At the SevenNet-0 (machine-learned potential) level, a neutral N vacancy (next to 2 Hf and 3 W) in HfWN2 (P-6m2) (32-atom cell, from the pure elements) shows a formation energy of 0.80 eV.

According to PBE+D3(BJ), Se_Sb^{0} (site 3 of 3) in InSb3Se3Te3 (No. 1) (vs. pure elements, 30 atoms/cell) has a formation energy of 1.09 eV.

At the PET-OMAD-S (machine-learned potential) level, Va_Re^{0} in TaRe (No. 65) (Re-rich limit, 32-atom supercell) shows a formation energy of 2.91 eV.

At the LAK level, Va_N^{0} (site 2 of 4) in alpha-silicon nitride (N-rich limit, 28-atom supercell) (remark: doubtful: it includes the strain energy of another functional's geometry) shows a formation energy of 6.48 eV.

At the r2SCAN level, Va_P^{0} in palmierite-type Sr3P2O8 (vs. pure elements, 52 atoms/cell) shows a formation energy of 14.06 eV.

At the PBE level, Na_i^{0} in Na5CoSO2 (No. 123) (vs. pure elements, 36 atoms/cell) shows a formation energy of 0.91 eV.

At the r2SCAN level, a neutral Ta-on-Mo antisite in TaMo3 (R-3m) (32-atom cell, Ta-rich) (remark: doubtful: it includes the strain energy of another functional's geometry) shows a formation energy of -0.23 eV.

According to SevenNet-0+D3(BJ) (machine-learned potential), In_P^{0} in In3PAs2 (No. 119) (30-atom supercell at -1.5% equibiaxial strain parallel to (001), pure elements as reservoirs) has a formation energy of 1.52 eV.

At the r2SCAN+D3(BJ) level, a neutral W vacancy in MoWS4 (P-6m2) (24-atom cell, from the pure elements) shows a formation energy of 6.60 eV.

At the PBEsol level, Ge_Si^{0} (site 2 of 3) in Sn2GeSi3N8 (No. 6) (vs. pure elements, 28 atoms/cell) shows a formation energy of 2.10 eV.

At the SevenNet-0 (machine-learned potential) level, a neutral Cu vacancy in CuAl5 (Cmmm) (36-atom cell, Al-rich) shows a formation energy of 0.48 eV.

According to r2SCAN, B_P^{0} in B6P (boron subphosphide) (No. 166) (P-rich limit, 28-atom supercell) has a formation energy of 4.70 eV.

According to LDA, Br_I^{0} in RbKBrI (No. 160) (vs. pure elements, 28 atoms/cell) has a formation energy of -0.42 eV.

At the PBE+D3(BJ) level, a neutral Ge vacancy (site 1 of 2) in Ge3Si3N8 (C2) (28-atom cell, from the pure elements) (remark: doubtful: it includes the strain energy of another functional's geometry) shows a formation energy of 8.32 eV.

At the LAK level, C_Si^{0} (site 2 of 4) in TiSiC2 (No. 156) (vs. pure elements, 48 atoms/cell) (remark: doubtful: it includes the strain energy of another functional's geometry) shows a formation energy of 4.45 eV.

According to r2SCAN, Ga_i^{0} in Y2CoGa8 (No. 123) (vs. pure elements, 33 atoms/cell) (remark: doubtful: it includes the strain energy of another functional's geometry) has a formation energy of 0.45 eV.

According to LAK, a neutral P-on-N antisite in B2NP (P3m1) (36-atom cell, from the pure elements) (remark: doubtful: it includes the strain energy of another functional's geometry) has a formation energy of 0.19 eV.

At the MACE-MPA-0 (machine-learned potential) level, Va_O^{0} (next to 3 Mg and 3 Zn) in Mg2ZnO3 (No. 11) (vs. pure elements, 24 atoms/cell) shows a formation energy of 5.47 eV.

At the PBE level, Va_O^{0} (site 1 of 3) in Al2O3 (aluminum oxide) (No. 160) (Al-rich limit, 35-atom supercell) (remark: doubtful: it includes the strain energy of another functional's geometry) shows a formation energy of 0.42 eV.

At the PBE level, Va_In^{0} in ordered In0.5Al0.5N (No. 26) (vs. pure elements, 32 atoms/cell) shows a formation energy of 5.56 eV.

At the PBE+D3(BJ) level, Sn_Te^{0} in Sn2S2SeTe (No. 156) (biaxially strained by -0.75% in the (0001) plane (ordered-cell indices), supercell of 24 atoms, chemical potentials of the pure elements) shows a formation energy of -0.18 eV.

According to PBE, Zr_Pb^{0} (5-fold site) in Pb3ZrTi2O9 (No. 8) (vs. pure elements, 30 atoms/cell) (remark: doubtful: it includes the strain energy of another functional's geometry) has a formation energy of -2.20 eV.

At the r2SCAN level, Va_K^{0} in KCrO2 (potassium chromite) (No. 12) (vs. pure elements, 32 atoms/cell) shows a formation energy of 1.28 eV.

According to r2SCAN+D3(BJ)-ATM, N_i^{0} in nitratine (sodium nitrate) (No. 167) (vs. pure elements, 30 atoms/cell) (remark: doubtful: it includes the strain energy of another functional's geometry) has a formation energy of 2.38 eV.